First-principles data

When the YTe3 (001) surface [I4_1/amd, #141] is calculated with r²SCAN+rVV10, the surface energy σ is 0.19 J/m². We ran r²SCAN on the (001) surface of V2Mn5Co2Al3 [I4mm] and found that its surface energy σ is 1.73 J/m². When the (01-18) surface of InSbTeSe2 [R3m] is calculated with r²SCAN, the surface energy σ is 0.23 J/m². We ran DFT-LDA on the TaCr2 (110) surface [Fd-3m, #227] (ISPIN = 1) and found that its surface energy σ is 3.67 J/m². When the Fe2GeS4 (100) surface [P-42m, #111] is calculated with r²SCAN (remark: may be polar), the surface energy σ is 0.67 J/m². When the C49 TiSi2 (021) surface is calculated with r²SCAN+rVV10, the surface energy σ is 1.86 J/m². When the CO2 (103) surface [P4_2/mnm, #136] is calculated with r²SCAN, the surface energy σ is 0.06 J/m². When the YSiF (100) surface [P4/nmm, #129] is calculated with r²SCAN, the surface energy σ is 0.71 J/m². We ran r²SCAN on the (10-12) surface of CoNi2Be3 [P-3m1] (no spin) and found that its surface energy σ is 2.93 J/m². When the ZnHfN2 (11-20) surface [P3m1, #156] is calculated with r²SCAN, the surface energy σ is 1.72 J/m². When the Zr2CoCuGe2 (105) surface [I-42d, #122] (ISPIN = 1) is calculated with r²SCAN, the surface energy σ is 2.20 J/m². We ran r²SCAN+rVV10 on the RbCuSe (11-20) surface [P-6m2, #187] and found that its surface energy σ is 0.42 J/m². When the HgCdAs2P2 (101) surface [P4_1, #76] is calculated with r²SCAN (remark: may be polar), the surface energy σ is 0.54 J/m². We ran r²SCAN on the β-NaFeO2-type MgSiN2 (110) surface (remark: may be polar) and found that its surface energy σ is 2.43 J/m². We ran r²SCAN on the GeSeS (001) surface [C2, #5] and found that its surface energy σ is 0.26 J/m². When the (211) surface of Th3P4 [I-43d] is calculated with r²SCAN (remark: may be polar), the surface energy σ is 1.31 J/m².